crystal & space group & case & method & remark & 295 K ordinary Hall coeff. (low field, B along a, − for electrons, + for holes) [×10⁻¹⁰ m³/C] & low-field ordinary Hall coeff. (295 K, B ∥ c, n-type negative) [×10⁻¹⁰ m³/C] & orientationally averaged weak-field ordinary Hall coefficient at 295 K [×10⁻¹⁰ m³/C] \\
\hline
ZrCl (zirconium monochloride) & R-3m, No. 166 & cell and coordinates from the r²SCAN meta-GGA & r²SCAN+SOC + Boltzmann transport with a constant relaxation time & the same calculation in r2SCAN missed its lab check on Hall coefficients for a constant mean free path; without dispersion, so weakly bound layers or chains may lie too far apart; the lattice has imaginary phonons at 295 K in one or more functionals; the mean Hall coefficient's sign depends on the scattering that is assumed; so anisotropic that a polycrystal's value can lie far from the mean; numerically unsure, as it hardly conducts in one direction & -76.4 & 46.6 & -35.4 \\